Relaxed structures from a DFT study of Zr on Si's site near the interface of orthorhombic Hf0.5Zr0.5O2(100) on amorphous SiO2

They can include metastable forms and reference structures, such as a clean host or a free molecule. Learned potentials proposed many of the starting structures, and made any amorphous part.

A periodic cell (Hf50O348Si73Zr51, charge -2), relaxed in HSE06:
522
Lattice="11.3553 11.343 0 -11.2586 11.343 0 0 0 25.8547" pbc="T T T"
O -1.601 7.974 0.034
O -1.558 19.323 0.04
O 2.902 5.991 0.13
O -0.09 10.237 0.064
O -0.043 21.58 0.062
O -6.336 7.635 0.244
O 4.971 7.644 0.24
O -4.49 12.401 0.158
O 6.799 12.406 0.194
O 2.942 17.338 0.165
O 0.377 6.786 0.313
O -4.024 8.841 0.256
O 7.282 8.847 0.261
O -1.927 13.237 0.302
O 9.371 13.23 0.291
O 0.414 18.13 0.326
O -8.844 10.917 0.388
O 2.464 10.917 0.383
O -6.338 15.479 0.392
O 4.956 15.478 0.411
Zr -2.177 4.127 0.972
Hf 1.125 4.985 0.989
Zr -8.847 13.167 0.978
Zr 2.459 13.171 0.976
Zr -2.134 15.472 0.977
Hf 1.157 16.326 0.991
Hf -7.732 9.296 1.082
Hf 3.573 9.295 1.077
Zr -0.004 8.581 1.226
Zr 0.042 19.93 1.233
Zr 4.654 5.833 1.3
Zr -4.463 10.689 1.286
Zr 6.842 10.685 1.303
Zr 4.702 17.177 1.32
Hf -3.073 7.391 1.413
Hf -5.337 14.126 1.361
Hf 5.962 14.127 1.38
Hf -3.031 18.74 1.42
Hf -0.791 11.937 1.454
Hf 10.513 11.939 1.454
O -2.509 10.743 1.75
O 8.797 10.749 1.755
O -7.008 12.963 1.782
O 4.29 12.961 1.79
O -0.383 3.714 1.855
O -4.707 6.198 1.875
O 1.874 8.455 1.884
O -0.341 15.06 1.86
O -4.663 17.547 1.873
O 1.921 19.8 1.891
O 2.016 3.391 2.447
O -5.985 10.086 2.401
O 5.315 10.083 2.41
O -3.572 14.67 2.434
O 7.738 14.667 2.442
O 0.932 1.087 2.472
O 0.984 12.428 2.465
O 2.062 14.742 2.454
O -2.413 5.609 2.591
O 3.164 5.572 2.608
O -1.401 7.926 2.575
O -2.372 16.956 2.599
O -1.356 19.273 2.581
O -7.146 7.908 2.664
O 4.161 7.902 2.671
O -0.276 10.225 2.703
O -4.776 12.363 2.733
O 3.231 16.924 2.653
O -0.228 21.573 2.703
O 6.519 12.364 2.756
O 0.698 6.161 2.927
O 0.747 17.504 2.937
O -3.817 8.695 2.954
O 7.485 8.704 2.959
O -8.286 10.748 3.034
O 3.019 10.741 3.028
O -5.972 15.41 2.982
O 5.336 15.404 2.998
O -1.512 1.629 3.108
O -1.463 12.974 3.105
Zr 0.257 2.848 3.636
Zr 2.428 7.323 3.628
Zr 4.643 11.848 3.632
Zr -6.657 11.86 3.628
Zr 0.296 14.192 3.637
Zr 2.474 18.675 3.633
Zr -4.242 5.117 3.665
Zr -2.037 9.688 3.742
Zr 9.275 9.692 3.748
Zr -4.201 16.464 3.666
Hf 3.428 4.08 4.008
Hf -0.996 6.298 4.036
Hf -5.649 8.592 3.971
Hf 5.654 8.591 3.98
Hf -10.041 10.887 4.005
Hf 1.264 10.876 3.996
Hf -3.311 13.161 4.03
Hf 8.002 13.153 4.037
Hf 3.472 15.422 4.027
Hf -0.957 17.645 4.041
O -0.963 4.246 4.519
O -5.469 6.536 4.469
O 5.845 6.542 4.471
O 1.273 8.793 4.506
O -3.19 11.108 4.527
O 8.103 11.101 4.527
O -7.747 13.343 4.452
O 3.567 13.337 4.465
O -0.912 15.591 4.527
O 1.306 20.143 4.502
O 0.518 1.292 5.05
O -6.236 10.344 5.021
O 5.075 10.346 5.033
O 0.563 12.62 5.026
O 2.771 5.81 5.078
O -1.728 8.09 5.061
O -3.958 14.907 5.054
O 7.347 14.902 5.059
O 2.801 17.158 5.117
O -1.688 19.44 5.069
O 1.683 3.562 5.216
O -2.827 5.823 5.218
O 1.733 14.89 5.235
O -2.784 17.169 5.232
O -7.353 8.073 5.253
O 3.954 8.084 5.279
O -0.572 10.364 5.278
O -5.059 12.639 5.312
O 6.253 12.634 5.346
O -0.532 21.726 5.279
O 0.212 6.541 5.711
O -4.325 8.826 5.654
O 6.969 8.819 5.672
O -8.832 11.095 5.717
O 2.493 11.095 5.709
O -2.079 13.369 5.747
O 9.233 13.369 5.749
O -6.575 15.609 5.703
O 4.739 15.61 5.705
O 0.241 17.882 5.714
Zr -2.193 4.081 6.31
Zr 4.565 6.347 6.297
Zr 0.095 8.62 6.289
Zr -4.45 10.901 6.288
Zr 6.865 10.886 6.3
Zr 2.36 13.139 6.293
Zr -8.944 13.178 6.309
Zr -2.171 15.428 6.323
Zr 4.616 17.688 6.289
Zr 0.124 19.985 6.289
Hf -3.177 7.43 6.594
Hf -7.67 9.677 6.608
Hf 3.652 9.682 6.639
Hf -0.894 11.969 6.609
Hf 10.435 11.983 6.639
Hf -3.154 18.759 6.624
Hf 1.395 5.133 6.676
Hf -5.429 14.22 6.68
Hf 5.905 14.224 6.667
Hf 1.402 16.483 6.665
O -4.887 6.254 7.099
O -7.108 13.026 7.135
O -4.856 17.581 7.139
O 1.975 19.867 7.105
O -0.361 4.009 7.158
O 1.922 8.598 7.167
O -2.623 10.826 7.17
O 8.697 10.839 7.162
O 4.183 13.102 7.187
O -0.317 15.334 7.163
O 0.852 1.159 7.629
O 3.111 5.791 7.63
O -1.401 7.954 7.64
O -5.895 10.213 7.629
O 0.878 12.471 7.582
O -1.368 19.306 7.637
O 5.411 10.262 7.656
O -3.651 14.768 7.704
O 7.669 14.793 7.713
O 3.187 17.001 7.687
O -2.542 5.708 7.824
O -0.272 10.219 7.834
O -0.184 21.582 7.843
O 2.03 3.433 7.911
O -7.039 7.972 7.853
O 4.272 8.025 7.903
O -4.723 12.481 7.942
O 2.03 14.739 7.935
O -2.516 17.028 7.851
O 6.572 12.519 7.977
O -3.776 8.564 8.315
O 7.524 8.608 8.315
O 0.8 17.634 8.332
O -1.55 1.756 8.396
O 0.761 6.271 8.36
O -8.241 10.751 8.357
O 3.075 10.851 8.372
O -1.475 13.104 8.388
O -6.055 15.256 8.428
O 5.284 15.318 8.407
Zr 0.193 2.899 8.933
Zr -4.368 5.234 8.898
Zr 2.528 7.388 8.916
Zr -2.07 9.724 8.887
Zr 9.245 9.758 8.879
Zr -6.525 11.943 8.934
Zr 0.233 14.217 8.944
Zr 2.539 18.796 8.872
Zr 4.804 11.995 8.969
Zr -4.433 16.528 8.969
Hf -1.09 6.395 9.192
Hf 1.231 10.798 9.15
Hf -10.046 10.89 9.241
Hf -1.071 17.759 9.165
Hf -5.599 8.696 9.267
Hf 5.717 8.733 9.304
Hf -3.31 13.251 9.318
Hf 3.469 15.393 9.345
Hf 7.987 13.287 9.351
Hf 3.41 3.862 9.657
O -5.624 6.605 9.671
O 5.729 6.688 9.71
O 1.241 8.755 9.674
O 1.292 20.149 9.667
O -1.118 4.347 9.768
O -0.894 15.711 9.791
O 8.294 11.288 9.944
O -7.85 13.157 9.858
O -2.98 11.273 9.954
O 3.592 13.326 9.984
O 0.705 12.546 10.091
O 0.56 1.246 10.162
O -1.685 8.149 10.235
O -6.121 10.445 10.215
O 2.771 17.185 10.248
O -1.653 19.508 10.214
O 5.154 10.486 10.258
O 2.766 5.802 10.372
O -2.936 6.016 10.385
O -0.568 10.354 10.37
O -3.846 15.012 10.37
O 7.295 15.073 10.398
O -2.839 17.316 10.399
O -0.538 21.719 10.355
O 1.378 3.606 10.504
O -7.418 8.203 10.528
O 3.92 8.198 10.596
O -5.069 12.78 10.579
O 6.239 12.804 10.63
O 1.667 14.891 10.623
O -4.279 8.973 10.916
O 7.038 8.996 10.944
O -6.28 15.792 10.939
O 0.018 6.52 11.022
O 0.041 17.899 11.002
O -2.207 2.23 11.135
O 2.292 10.851 11.123
O -2.028 13.548 11.096
O 4.687 15.66 11.054
O -8.967 10.9 11.178
Zr 4.498 17.765 11.436
Zr 0.163 20.013 11.435
Zr -2.322 4.314 11.463
Zr 4.496 6.405 11.512
Zr 0.149 8.622 11.454
Zr 2.234 12.906 11.5
Zr -2.149 15.643 11.469
Hf -1.266 11.747 11.649
Hf 10.06 11.792 11.635
Zr -9.083 13.114 11.597
Zr -4.588 10.988 11.656
Zr 6.763 10.982 11.684
Hf -3.076 7.597 11.826
Hf 1.29 16.636 11.84
Hf -3.011 18.922 11.818
Hf 1.266 5.238 11.936
O -4.94 6.437 12.142
Hf -5.191 14.434 12.081
Hf 5.936 14.399 12.101
O -4.807 17.753 12.17
O 1.853 8.22 12.295
Hf -7.995 9.5 12.277
Hf 3.365 9.515 12.293
O 1.842 19.555 12.282
O -0.35 15.349 12.491
O -0.611 4.068 12.557
O -2.855 11.11 12.556
O 8.473 11.146 12.573
O 0.337 12.835 12.6
O 0.135 1.507 12.659
O 3.065 17.178 12.834
O -1.421 8.212 12.89
O -0.334 10.352 12.942
O 3.539 12.393 12.948
O -1.37 19.565 12.873
O -0.278 21.686 12.917
O 3.071 5.678 13.013
O -2.579 5.867 12.98
O -6.269 10.536 13.008
O -2.382 17.21 12.959
O 5.158 10.414 13.083
O -5.107 12.633 13.132
O 6.141 12.63 13.146
O 1.631 3.368 13.174
O 4.667 7.707 13.241
O -6.705 7.797 13.164
O -7.724 12.752 13.191
O -3.535 15.14 13.168
O 7.457 15.206 13.22
O 1.957 14.639 13.267
Si 0.085 2.906 13.415
Si 0.35 14.225 13.395
Si -5.217 7.305 13.549
O 7.32 8.333 13.528
O -4.047 8.364 13.507
Si 6.181 7.243 13.597
O 4.59 14.794 13.592
O -6.105 15.138 13.633
O 0.79 5.985 13.781
Si 4.839 11.873 13.773
Si -6.44 11.963 13.805
O 0.854 17.212 13.765
Si -0.986 9.32 14.014
Si -0.927 20.664 14.001
Si -3.535 5.21 14.126
O -8.635 9.901 14.147
O 2.677 9.95 14.139
Si -3.306 16.506 14.106
Zr 3.363 3.551 14.275
Si 2.325 17.497 14.314
Si 3.215 14.884 14.382
Si 2.233 6.182 14.451
O -4.848 6.093 14.602
O -4.612 17.378 14.62
O 0.286 8.796 14.843
O 0.335 20.095 14.822
O -0.406 2.715 14.9
O -0.215 14.063 14.85
O -2.126 9.632 15.126
O 9.208 9.641 15.125
O 2.539 7.569 15.195
Si 1.861 9.031 15.166
O 2.937 16.262 15.173
O 2.569 18.821 15.182
Si 1.908 20.309 15.156
O 2.736 5.026 15.432
O -6.43 12.021 15.445
O 4.79 12.03 15.403
O -2.663 5.032 15.474
O 2.9 13.728 15.481
O -2.43 16.323 15.453
O -8.499 13.542 15.654
O 0.314 0.314 15.985
O 0.355 11.685 15.984
Si -0.297 1.784 16.209
Si -0.233 13.164 16.184
Si 4.135 13.185 16.361
O -1.816 7.387 16.454
Si -7.225 13.066 16.453
O 5.095 14.498 16.539
O -1.747 18.729 16.454
Si -2.115 8.976 16.619
O -1.79 12.989 16.571
O -6.317 14.461 16.567
Si -2.042 20.319 16.614
Si -1.94 5.799 16.712
O 1.776 9.649 16.688
O 9.522 12.893 16.668
Si -1.833 17.144 16.719
O 1.828 20.927 16.677
O -0.554 5.037 17.051
Si 0.513 10.545 17.145
O -0.434 16.438 17.133
Si 0.59 21.858 17.138
O 0.483 2.651 17.326
O 0.549 14.019 17.311
O -3.835 14.407 17.302
O -3.539 9.173 17.429
O 7.789 9.174 17.417
O -0.88 9.716 17.389
O 7.518 14.417 17.356
O -0.809 21.043 17.396
Si -5.294 14.924 17.731
Si -2.601 13.547 17.843
Si 6.057 14.933 17.757
O 3.704 12.751 17.872
Si 8.72 13.52 17.909
O -7.504 12.599 17.986
O -2.693 16.913 18.05
Si -0.267 3.841 18.116
O -2.725 5.601 18.094
Si -0.201 15.186 18.143
O -5.226 16.504 18.111
O 6.101 16.512 18.146
O -10.44 11.328 18.506
O 0.797 11.382 18.509
O -1.611 3.135 18.727
O -3.15 12.297 18.691
O -1.574 14.486 18.686
O 8.106 12.312 18.772
Si -4.255 8.936 18.894
Si 7.088 8.922 18.883
Si -4.014 5.828 18.995
Si -3.976 17.147 18.959
O -5.715 14.126 19.069
O 5.567 14.112 19.056
O -5.866 9.079 19.211
O 5.482 9.101 19.197
O 0.621 4.364 19.331
O -4.034 7.399 19.29
O 7.276 7.374 19.255
Si 4.27 13.2 19.342
Si -6.958 13.162 19.412
O 0.683 15.644 19.389
O 1.317 6.905 19.698
O 1.312 18.224 19.707
O 7.843 9.925 19.902
O -3.541 9.976 19.902
O 0.598 9.381 20.022
Si 0.302 10.949 19.984
Si -2.82 11.412 19.994
Si 8.513 11.385 20.023
Si 0.382 22.284 19.979
O 10.092 11.263 20.121
O 4.729 11.889 20.14
O 0.606 20.703 20.056
O -1.256 11.2 20.154
O -6.419 11.91 20.248
O -3.879 5.075 20.409
Si 1.149 5.443 20.372
O -8.23 8.697 20.436
O 3.108 8.732 20.436
O -7.951 13.961 20.432
O 3.314 14.003 20.394
O -3.842 16.393 20.378
Si 1.201 16.763 20.399
Si 1.569 8.246 20.569
Si -6.627 8.784 20.637
Si 4.713 8.82 20.62
Si 1.584 19.564 20.579
O 2.597 5.048 20.924
O 2.678 16.433 20.926
O -10.229 11.735 21.155
O 1.024 11.761 21.161
O -6.215 15.722 21.24
O 8.033 12.135 21.345
O -3.294 12.231 21.276
O 5.116 15.667 21.255
O -6.104 7.435 21.368
O 5.231 7.477 21.359
Si 3.595 15.233 21.447
Si 3.545 3.882 21.454
O 0.172 5.561 21.661
O -6.269 9.91 21.748
O 5.077 9.967 21.709
Si 4.723 11.53 21.722
Si 6.628 15.944 21.694
Si -4.696 15.958 21.677
O 0.238 16.859 21.699
Si -6.532 11.49 21.806
O 1.044 7.98 22.082
O 1.086 19.292 22.098
O -4.077 14.588 22.243
O 7.306 14.583 22.216
O -7.974 11.774 22.409
O 3.296 11.768 22.378
Si 7.286 12.995 22.449
O 5.774 12.44 22.543
Si -4.008 13 22.465
Si -9.552 11.974 22.588
Si 1.724 11.982 22.585
O -5.464 12.333 22.676
O -4.793 5.751 22.834
Si 0.458 6.654 22.831
O -4.729 17.12 22.807
Si -5.823 7.004 22.909
Si 5.498 7.028 22.895
Si 0.505 17.972 22.855
O 3.343 3.654 23.048
O 3.37 14.996 23.037
O 1.383 2.106 23.171
O 1.41 13.454 23.177
O 4.123 6.679 23.647
O -0.889 6.777 23.704
O -10.06 10.899 23.697
O 1.233 10.901 23.695
O 4.162 18.002 23.669
O -0.849 18.112 23.713
O 1.646 6.251 23.826
O -5.114 8.196 23.765
O 6.2 8.216 23.765
O -3.108 12.789 23.794
O 8.117 12.756 23.814
O 1.686 17.58 23.861
Si 2.486 2.833 24.16
Si 2.522 14.179 24.157
Si 2.859 6.949 24.659
Si 2.903 18.285 24.684
O -7.965 13.066 24.986
O 3.333 13.069 24.979
O 2.71 8.474 25.162
O 2.756 19.813 25.172
Si -1.09 6.44 25.296
Si -5.408 8.663 25.269
Si 5.9 8.675 25.269
Si -10.154 11.079 25.286
Si 1.152 11.08 25.285
Si -3.298 13.255 25.305
Si 7.983 13.251 25.319
Si -1.051 17.787 25.305
O 1.863 3.568 25.516
O 1.905 14.915 25.516
O -0.603 4.805 25.557
O -6.077 10.09 25.642
O 5.231 10.099 25.65
O -0.562 16.149 25.561
O -3.796 14.75 25.661
O 7.499 14.75 25.673
O 0.594 1.2 25.801
O -2.644 5.893 25.834
O 0.642 12.543 25.799
O -2.602 17.24 25.843
